Computed values

Sr2CoNiO5 [P4/mmm] | WC | net moment: 0.44 μB per atom